Crystal	Symmetry	System	Theory	Total energy minus that of the C2 configuration in which 40% of pairs are unlike [meV per atom]	Electronic DOS in a window of about ±0.4 eV centered on the Fermi energy [states/eV per atom]
YScAlIn3Te6	C2	C2 order with 53% unlike pairs	DFT (r2SCAN)	51.12	0.285